Computed values

Compound, Space group, Functional, Result
tetragonal Ba5Mg4Ga, P4/mmm, r²SCAN, resistivity times mean free path along worst axis 42.4 ×10⁻¹⁶ Ω m²
orthorhombic ScMnPdPt, Pmmm, r²SCAN, resistivity times mean free path along worst axis 21.6 ×10⁻¹⁶ Ω m²
rhombohedral Co2Ir3, R-3m, r²SCAN, resistivity times mean free path along worst axis 15.5 ×10⁻¹⁶ Ω m²
tetragonal Sr2Ir4ZnSn3, P-4m2, r²SCAN, resistivity times mean free path along worst axis 30.2 ×10⁻¹⁶ Ω m²
monoclinic La2ScZrSb4, P2/m, r2SCAN+rVV10, resistivity times mean free path along worst axis 31.0 ×10⁻¹⁶ Ω m²
Tl2Mn2TiTe6, C2/m, r2SCAN+rVV10, resistivity times mean free path along worst axis 54.1 ×10⁻¹⁶ Ω m²; spin polarisation of current 74 %
monoclinic LaPd3Zn9, C2/m, r²SCAN, resistivity times mean free path along worst axis 15.1 ×10⁻¹⁶ Ω m²
tetragonal La5HgTe4, I4/m, r2SCAN+rVV10, resistivity times mean free path along worst axis 43.2 ×10⁻¹⁶ Ω m²
rhombohedral La2Co3Sn, R-3m, r²SCAN, resistivity times mean free path along worst axis 23.5 ×10⁻¹⁶ Ω m²; spin polarisation of current 24 %
tetragonal WCrSi2, P4mm, r²SCAN, resistivity times mean free path along worst axis 27.8 ×10⁻¹⁶ Ω m²
tetragonal Ca2ScRh4As3, P-4m2, r²SCAN, resistivity times mean free path along worst axis 25.8 ×10⁻¹⁶ Ω m²
hexagonal Mg2IrGa3, P63/mmc, r²SCAN, resistivity times mean free path along worst axis 16.7 ×10⁻¹⁶ Ω m²
MgCr6Ge6, Amm2, r²SCAN, resistivity times mean free path along worst axis 111 ×10⁻¹⁶ Ω m²
Zr4RhBi2, I4/mcm, r²SCAN, resistivity times mean free path along worst axis 87.3 ×10⁻¹⁶ Ω m²
tetragonal CaHfRh, P4/nmm, r²SCAN, resistivity times mean free path along worst axis 34.8 ×10⁻¹⁶ Ω m²
HfNi6Ge4, P-6m2, r²SCAN, resistivity times mean free path along worst axis 19.4 ×10⁻¹⁶ Ω m²
tetragonal TbCoC, P42/mmc, r²SCAN, resistivity times mean free path along worst axis 136 ×10⁻¹⁶ Ω m²
tetragonal Ba4SbP, P4/mmm, r2SCAN+rVV10, resistivity times mean free path along worst axis 41.4 ×10⁻¹⁶ Ω m²
monoclinic Cr2MnRh6, C2/m, r²SCAN, resistivity times mean free path along worst axis 21.1 ×10⁻¹⁶ Ω m²
tetragonal BaPd2SnSe4, I-42m, r2SCAN+rVV10, resistivity times mean free path along worst axis 120 ×10⁻¹⁶ Ω m²
tetragonal BiSn4Te5, I4/m, r2SCAN+rVV10, resistivity times mean free path along worst axis 26.6 ×10⁻¹⁶ Ω m²
monoclinic Ce2TiReN6, P21/c, r²SCAN, resistivity times mean free path along worst axis 26.9 ×10⁻¹⁶ Ω m²
monoclinic RhPdB, C2/m, r²SCAN, resistivity times mean free path along worst axis 12.6 ×10⁻¹⁶ Ω m²
tetragonal Cr2Rh9Zn, P4/mmm, r²SCAN, resistivity times mean free path along worst axis 15.6 ×10⁻¹⁶ Ω m²